{"compound": "monoclinic AlAs₃In₅P₂Sb", "space_group": "Pm", "method": "r²SCAN", "volume [Å³/atom]": 27}